First-principles data

With HSE06, we obtain for S on N's site next to Ti on Al's site in wurtzite AlN (P63mc) (charge 0, spin 1, about C3v symmetry, nucleus: N with 4 Al at 1.93 to 1.94 Å and 1 Ti at 2.42 Å, 2.42 Å from the atom with the most spin) a nitrogen-14 hyperfine interaction tensor eigenvalue closest to zero of -0.69 MHz, a ¹⁴N A-tensor eigenvalue of intermediate magnitude of -0.69 MHz, a principal ¹⁴N hyperfine coupling constant of largest magnitude of -1.83 MHz and a core-polarization correction to the ¹⁴N Fermi-contact hyperfine coupling of -0.31 MHz.